Computed values

La3YNi2 (C2/m) | DFT (r2SCAN) | magnetisation 0.026 T | spin polarisation at Fermi level -3 %
KTc(PO₄)₂ (R3̄, rhombohedral) | DFT (r2SCAN) | magnetisation 0.14 T | spin polarisation at Fermi level 100 %
Mn2RuRh (P4/mmm) | DFT (r2SCAN) | magnetisation 1.54 T | spin polarisation at Fermi level 73 %
LiGd(CO₃)₂ (C2/c, monoclinic) | DFT (r2SCAN) | magnetisation 0.78 T
CaRh₃C (Pm3̄m, cubic) | DFT (r2SCAN) | magnetisation 0.062 T | spin polarisation at Fermi level -2 %
Tl₂CrBr₄ (I4/mmm, tetragonal) | r2SCAN+U+rVV10 | magnetisation 0.21 T | spin polarisation at Fermi level 100 %
Ca8Sn2Ge (C2/m) | DFT (r2SCAN) | magnetisation 0.091 T | spin polarisation at Fermi level 53 %
Ni₄Pd₅ (Immm, orthorhombic) | DFT (r2SCAN) | magnetisation 0.51 T | spin polarisation at Fermi level -72 %
Pu₂Te₄O₁₁Cl₂ (P1̄, triclinic) | DFT (r2SCAN) | magnetisation 0.26 T
Pb2CuCl6 (P21/c) | r2SCAN+rVV10 | magnetisation 0.053 T
Na2Fe3F8 (C2/m) | r2SCAN+U | magnetisation 0.79 T
Cu3Mn4S8 (Cm) | DFT (r2SCAN) | magnetisation 0.66 T | spin polarisation at Fermi level 99 %
Mn₃OF₅ (P1̄, triclinic) | r2SCAN+U | magnetisation 0.42 T
La₆Pt₂AuN (P2₁/c, monoclinic) | DFT (r2SCAN) | magnetisation 0.042 T | spin polarisation at Fermi level -5 %
La3PuO4Cl4 (Pmm2) | DFT (r2SCAN) | magnetisation 0.25 T
MnF₃·3H₂O (P2₁/c, monoclinic) | r2SCAN+U+rVV10 | magnetisation 0.38 T
ScFe₄Al (F4̄3m, cubic) | DFT (r2SCAN) | magnetisation 1.20 T | spin polarisation at Fermi level -54 %
Li4Ce3AgSe8 (R-3m) | DFT (r2SCAN) | magnetisation 0.036 T | spin polarisation at Fermi level 89 %
Fe₄Rh₂Pd₂Pt (C2/m, monoclinic) | DFT (r2SCAN) | magnetisation 1.46 T | spin polarisation at Fermi level -46 %
FeCoNi₂ (P4/mmm, tetragonal) | DFT (r2SCAN) | magnetisation 1.60 T | spin polarisation at Fermi level -54 %
Zr₃MnFe₈ (R3m, rhombohedral) | DFT (r2SCAN) | magnetisation 1.28 T | spin polarisation at Fermi level -11 %
Ti₆Co₅Ga (Immm, orthorhombic) | DFT (r2SCAN) | magnetisation 0.38 T | spin polarisation at Fermi level 73 %
Li2CuNpSe4 (P2/m) | DFT (r2SCAN) | magnetisation 0.14 T | spin polarisation at Fermi level 61 %
Fe₇Ir (P4/mmm, tetragonal) | DFT (r2SCAN) | magnetisation 2.37 T | spin polarisation at Fermi level -55 %